trigonal Pd₂AgSe₃ (space group P-3m1)
functional: r2SCAN
formation energy: -0.32 eV/atom

BaCuScSe3 (space group Cmcm)
functional: r2SCAN
mean Bader basin volume (Ba): 26.3 Å³
mean Bader basin volume (Cu): 13.8 Å³
mean Bader basin volume (Sc): 10.9 Å³
mean Bader basin volume (Se): 31.3 Å³

InNbF5 (space group Imma)
functional: r2SCAN
distance to the next valence band of its spin: 1.77 eV

tetragonal Bi₂Sr₄S (space group I4/mmm)
functional: r2SCAN+rVV10 shifted to the HSE06 gap
refractive index at 589 nm (across c): 3.56
refractive index at 589 nm (along c): 3.62

cubic Tb₃SiBr₃ (space group I4₁32)
functional: r2SCAN+rVV10
electrons per atom (filled shells, Tb 5d): 2.1
band centre from the Fermi level (filled shells, Tb 5d): -3.02 eV
electrons per atom (filled shells, Si 3p): 3.1
band centre from the Fermi level (filled shells, Si 3p): -2.33 eV
electrons per atom (filled shells, Br 4p): 5.3
band centre from the Fermi level (filled shells, Br 4p): -5.94 eV

hexagonal Nb₃CoTe₈ (space group P-6m2)
functional: r2SCAN+rVV10
states at the Fermi level per eV per atom of its element (Co 3d): 1.12
states at the Fermi level per eV per atom of its element (Nb 4d): 0.93
states at the Fermi level per eV per atom of its element (Te 5s): 0.010
states at the Fermi level per eV per atom of its element (Te 5p): 0.20

monoclinic Be₂(AsO₄)(OH)·2H₂O (space group P2₁/c)
functional: r2SCAN+rVV10 shifted to the HSE06 gap
refractive index at 589 nm (at 20° from c): 1.53
refractive index at 589 nm (along b): 1.55
refractive index at 589 nm (at 47° from a): 1.56

trigonal NiLiCs₂Cl₆ (space group P-3m1)
functional: r2SCAN+U+rVV10
field gradient Vzz (Cs): 4.45 ×10²¹ V/m²
field gradient's asymmetry (Cs): 0.00
quadrupole coupling size (Cs): 0.369 MHz
highest NQR line (Cs): 0.079 MHz
field gradient Vzz (Li): 0.03 ×10²¹ V/m²
field gradient Vzz (Ni): -0.04 ×10²¹ V/m²

tetragonal Pu₄Cl₅F₄ (space group I4/m)
functional: HSE06
theoretical gap of one spin: 6.60 eV

tetragonal IrLa₂SrBa (space group P4/mmm)
functional: r2SCAN
resistivity times mean free path along worst axis: 32.3 ×10⁻¹⁶ Ω m²

monoclinic BiLa₂O₅ (space group C2)
functional: r2SCAN
nearest neighbours (Bi–O): 2.12 Å
nearest neighbours (La–O): 2.26 Å

tetragonal ThCs₂Br₅Cl (space group I4mm)
functional: r2SCAN+rVV10 shifted to the HSE06 gap
onset of direct absorption at 1 per μm: 5.47 eV
theoretical onset above band gap: 0.23 eV
onset of direct absorption at 10 per μm: 5.56 eV
direct absorption at 589 nm: 0.00 per μm
efficiency of an ideal solar cell 0.5 μm thick by direct absorption: 0.0 %